Calculated properties

r2SCAN meta-GGA run on non-crystalline Ga-Zn oxide of metal composition Ga:Zn = 1:1, Ga atom (neighbours O at 1.84, 1.85, 1.86 and 1.89 Å; nearest metal Zn at 3.18 Å; 4.83 Å from the defect) at an O vacancy (charge +1; the missing O was bonded to 1 Ga and 3 Zn; nearest metals Ga at 1.8 Å, Zn at 2.1 Å, Zn at 2.7 Å, Ga at 2.8 Å and Zn at 3.1 Å) (remark: not checked against measurements; a learned potential made the glass; this method's Ga and In couplings were 30 to 70% too small in two measured radicals; the isotropic part lacks core polarization; this form is never the stable one in HSE06) finished: isotropic ⁶⁹Ga hyperfine coupling = 89.5 MHz, principal ⁶⁹Ga hyperfine value (smallest in size) = 85.5 MHz, principal ⁶⁹Ga hyperfine value (middle in size) = 86.0 MHz, principal ⁶⁹Ga hyperfine value (largest in size) = 96.9 MHz
rev-vdW-DF2 run on the reaction cyclo[C(C(C)(CH3))CHCHC(CH2)CHCH]* + O* → cyclo[C(C(C)(CH3))CHCC(CH2)CHCH]* + OH* on Ru(0001) (remark: not checked against measurements) finished: reaction energy (each species adsorbed separately) = 1.03 eV
CCSD(T)//ωB97X-D3(BJ) run on the gas-phase dissociative electron attachment e⁻ + RuOBr2 → RuOBr⁻ + Br (remark: not checked against measurements; some of this molecule's thresholds have a large triples correction; a ground state's spin is unsure; spin-contaminated) finished: thermochemical threshold energy at 0 K = 0.55 eV
r2SCAN+rVV10 run on Si DB (Si_3 back-bonded) near SiO2/Si0.75Ge0.25(001), with Si0.75Ge0.25 strained to Si, 0.8 Å into the Si0.75Ge0.25 from interface 2, total charge 0, reaction: Si• + H2O → Si-OH + H (remark: one path at one site in one model; the bonds that change differ from those named; the released atom ends up bonded, not free; not checked against measurements) finished: energy of the transition state relative to the neutral dangling bond alone and H2O in the gas = 0.58 eV, energy of the final state relative to the neutral dangling bond alone and H2O in the gas = -0.35 eV
HSE06 hybrid DFT run on 2H-MoSe2, C-for-Mo substitution finished: highest stable charge = 1 e
PBEsol on r2SCAN+rVV10 geometries run on freestanding (110)-oriented rutile SnO2 (P42/mnm) film 4 cation layers thick, 2×1 cell, with 2 × (O replaced by 2 F) on each face per 43 Å² cell (remark: not checked against measurements) finished: surface energy (mean of both faces, relative to the crystal and free HF and H2O at 0 K) = -0.04 J/m², energy relative to the bulk rutile (P42/mnm) phase and free HF and H2O at 0 K = -12.7 meV per cation, energy change from the bare film (per O replaced by 2 F, taking up HF and giving off H2O, negative if favorable) = -1.575 eV, magnitude of the difference between its faces' vacuum levels = 0.00 eV
PBEsol ΔSCF on r2SCAN+rVV10 geometries run on bare Mo(110), O atom (bonded to H and C, and to 2 Mo of the surface) of intact adsorbed iPrOH, coverage 0.89 per nm² finished: core-level O 1s binding energy (from the Fermi level, calibrated to one measured line) = 533.74 eV
transition-state theory on optB88-vdW//r2SCAN+rVV10 run on amorphous WO3 with an OH density of 4.1 nm⁻², as a model of native W oxide, reaction O-H* + Ru(EtCp)2 → O-Ru(EtCp)* + EtCpH (Ru(EtCp)2 = bis(ethylcyclopentadienyl)ruthenium) at a full inhibitor layer of trimethoxy(propyl)silane (bound by Si(nPr)(OMe)3 + H* → SiC5H13O2* + CH4O; 2.0 per nm²), less one molecule per cell,, 1.46 nm² periodic slab, gas held at 10 Pa (remark: not checked against measurements; from a constrained structure, not a true saddle; one patch of a glass that a learned potential made; with estimated vibrations) finished: log10 of the net rate per site in s⁻¹, ignoring competing reactions (150 °C) = -4.8, log10 of the net rate per site in s⁻¹, ignoring competing reactions (250 °C) = -2.0, log10 of the net rate per site in s⁻¹, ignoring competing reactions (350 °C) = -0.9